Simulation summary

We ran r2SCAN on intermetallic Sc₂Co₂Sn in P4/mbm and found that its mass per unit volume is 6.29 g cm⁻³, its E_compound − E_competing phases is 90 meV per atom, its cohesive energy of the solid is 4.52 eV/atom and its electronic DOS g(EF) is 0.53 per eV per atom.

When ErPt₂Ge (erbium platinum germanide) in Pnma (spin-restricted) is calculated with PBE, the mass per unit volume is 14.29 g cm⁻³ and the electronic DOS g(EF) is 0.36 per eV per atom.

We ran r2SCAN on HgAsO₃ in P3̄1m and found that its mass per unit volume is 6.84 g cm⁻³, its E_compound − E_competing phases is -24 meV per atom and its cohesive energy of the solid is 3.43 eV/atom.

We ran r2SCAN+rVV10 on CuZn₄As₃ (copper zinc arsenide) in Cm and found that its mass per unit volume is 6.18 g cm⁻³, its E_compound − E_competing phases is 67 meV per atom and its cohesive energy of the solid is 2.62 eV/atom.

When intermetallic Au₄Al in I4/m is calculated with r2SCAN, the mass per unit volume is 15.93 g cm⁻³, the E_compound − E_competing phases is 19 meV per atom, the cohesive energy of the solid is 3.65 eV/atom and the electronic DOS g(EF) is 0.25 per eV per atom. Experiment gives Au4Al (cubic, P4132) a density of 16.2 g/cm³.

When L12-ordered PtFe₃ is calculated with PBEsol, the mass per unit volume is 12.59 g cm⁻³ and the electronic DOS g(EF) is 1.40 per eV per atom.

We ran r2SCAN on CaBeGe (calcium beryllium germanide) in P4/nmm and found that its mass per unit volume is 3.62 g cm⁻³, its E_compound − E_competing phases is 66 meV per atom, its cohesive energy of the solid is 3.70 eV/atom and its electronic DOS g(EF) is 0.10 per eV per atom.

When Y2RhTl8 in P4/mmm is calculated with r2SCAN, the mass per unit volume is 11.39 g cm⁻³, the E_compound − E_competing phases is 40 meV per atom, the cohesive energy of the solid is 3.00 eV/atom and the electronic DOS g(EF) is 0.46 per eV per atom.

When zircon-type ScVO4 in I41/amd is calculated with r2SCAN, the mass per unit volume is 3.78 g cm⁻³, the E_compound − E_competing phases is -55 meV per atom and the cohesive energy of the solid is 6.48 eV/atom. Experiment gives ScVO4 (I41/amd) a density of 3600 kg/m³.

When NaCrCl₃ (sodium chromium chloride) in I4/mcm is calculated with r2SCAN+U+rVV10, the mass per unit volume is 2.25 g cm⁻³.

When NiCoMnF6 in P312 is calculated with r2SCAN+U, the mass per unit volume is 4.54 g cm⁻³ and the E_compound − E_competing phases is 44 meV per atom.

When MgP₂N₄ in Pc is calculated with r2SCAN, the mass per unit volume is 3.11 g cm⁻³, the E_compound − E_competing phases is 8 meV per atom and the cohesive energy of the solid is 4.79 eV/atom.

We ran r2SCAN on intermetallic V₃Al in I4/m and found that its mass per unit volume is 5.24 g cm⁻³ and its cohesive energy of the solid is 4.65 eV/atom.

We ran r2SCAN on CsLiSn₂S₅ (cesium lithium tin sulfide) in P1 and found that its mass per unit volume is 3.41 g cm⁻³, its E_compound − E_competing phases is 31 meV per atom and its cohesive energy of the solid is 3.48 eV/atom.

When intermetallic Cs₂HgSn in Cmcm (spin-restricted) is calculated with r2SCAN, the mass per unit volume is 5.20 g cm⁻³ and the cohesive energy of the solid is 1.62 eV/atom.

When ReTc₂C (rhenium technetium carbide) in P6̄m2 is calculated with r2SCAN, the mass per unit volume is 13.48 g cm⁻³, the cohesive energy of the solid is 6.98 eV/atom and the electronic DOS g(EF) is 0.532 per eV per atom.

We ran r2SCAN+rVV10 on Li4LuAs2 in R-3m and found that its mass per unit volume is 5.17 g cm⁻³, its E_compound − E_competing phases is 47 meV per atom, its cohesive energy of the solid is 3.36 eV/atom and its electronic DOS g(EF) is 0.22 per eV per atom.

We ran r2SCAN+rVV10 on Rb₂Tl₈S₅ (rubidium thallium sulfide) in C2/m and found that its mass per unit volume is 6.85 g cm⁻³, its E_compound − E_competing phases is 32 meV per atom and its cohesive energy of the solid is 2.96 eV/atom.

When intermetallic Sr₂Bi in I4/mmm is calculated with r2SCAN+rVV10, the mass per unit volume is 5.49 g cm⁻³, the E_compound − E_competing phases is 25 meV per atom, the cohesive energy of the solid is 3.09 eV/atom and the electronic DOS g(EF) is 0.29 per eV per atom. As measured, it has a density of 5.75 g/cm³ (La2Sb type, X-ray diffraction).

We ran HSE06 on Be₂CdAs₂ (beryllium cadmium arsenide) in P3̄m1 and found that its mass per unit volume is 5.55 g cm⁻³.

We ran r2SCAN on LaFeMoO₆ (lanthanum iron molybdenum oxide) in P2₁/m and found that its mass per unit volume is 5.48 g cm⁻³, its E_compound − E_competing phases is 58 meV per atom and its cohesive energy of the solid is 5.98 eV/atom.

We ran r2SCAN on infinite-layer NiEuO₂ and found that its mass per unit volume is 8.22 g cm⁻³, its E_compound − E_competing phases is 40 meV per atom, its cohesive energy of the solid is 5.34 eV/atom and its electronic DOS g(EF) is 0.89 per eV per atom.

When ordered Ni₂Ge₀.₅Si₀.₅ in P2₁/m (spin-restricted) is calculated with r2SCAN, the mass per unit volume is 8.35 g cm⁻³, the cohesive energy of the solid is 4.92 eV/atom and the electronic DOS g(EF) is 0.478 per eV per atom.

We ran PBE on Ta₃IrB₆ (tantalum iridium boride) in Pmmn and found that its mass per unit volume is 13.48 g cm⁻³, its cohesive energy of the solid is 7.53 eV/atom and its electronic DOS g(EF) is 0.25 per eV per atom.

We ran r2SCAN+rVV10 on AgZrSe₂ (silver zirconium selenide) in P3̄m1 and found that its mass per unit volume is 6.93 g cm⁻³, its E_compound − E_competing phases is 173 meV per atom, its cohesive energy of the solid is 4.63 eV/atom and its electronic DOS g(EF) is 0.42 per eV per atom.

When Mg₂VNi₃Sb₃ (magnesium vanadium nickel antimonide) in P3m1 is calculated with PBE, the mass per unit volume is 6.53 g cm⁻³, the E_compound − E_competing phases is 17 meV per atom, the cohesive energy of the solid is 3.75 eV/atom and the electronic DOS g(EF) is 0.46 per eV per atom.

When VMgSiO₄ in Pnma is calculated with r2SCAN, the mass per unit volume is 3.75 g cm⁻³, the E_compound − E_competing phases is 11 meV per atom and the cohesive energy of the solid is 6.04 eV/atom.

We ran r2SCAN on EuBe2Ge2 in P4/nmm and found that its mass per unit volume is 6.44 g cm⁻³, its cohesive energy of the solid is 3.88 eV/atom and its electronic DOS g(EF) is 0.29 per eV per atom.

We ran r2SCAN+rVV10 on ThMn₂C (thorium manganese carbide) in P4/nmm and found that its mass per unit volume is 8.64 g cm⁻³, its cohesive energy of the solid is 5.43 eV/atom and its electronic DOS g(EF) is 0.428 per eV per atom.

We ran r2SCAN on skutterudite Os₄LaAs₁₂ and found that its mass per unit volume is 9.47 g cm⁻³, its E_compound − E_competing phases is -24 meV per atom, its cohesive energy of the solid is 4.61 eV/atom and its electronic DOS g(EF) is 0.53 per eV per atom.

When sodium plumbate (Na₂PbO₃) in Immm is calculated with r2SCAN, the mass per unit volume is 6.60 g cm⁻³, the E_compound − E_competing phases is 56 meV per atom and the cohesive energy of the solid is 3.69 eV/atom.

We ran PBE on intermetallic CeNi₆Al₃ in P6/mmm and found that its mass per unit volume is 6.77 g cm⁻³, its E_compound − E_competing phases is 139 meV per atom, its cohesive energy of the solid is 4.74 eV/atom and its electronic DOS g(EF) is 0.79 per eV per atom.